DFT results

crystal, system, functional, remark, Zn 2p XPS binding energy shift vs. the mean over Zn atoms in the defect-free film [eV]
a-InGaZnO4 model prepared by cooling at 270 K/ps, "Zn atom (with a share of the trapped electrons; neighbours O at 1.93, 1.95 and 2.01 Å; nearest metal Zn at 2.62 Å; 4.1 Å from the defect) at interstitial H (charge -1; as a hydroxyl; nearest metals Zn at 2.5 Å, Ga at 2.6 Å, Zn at 2.6 Å, Ga at 2.8 Å and In at 2.8 Å)", LAK ΔSCF on r²SCAN geometries, "not checked against measurements; a learned potential made the glass; it may ionize in a larger cell; metals trap two of the electrons, and in HSE06 such forms are almost never as stable as charge +1; without the cell's charged background, about 0.2 eV higher per unit of positive charge", -0.46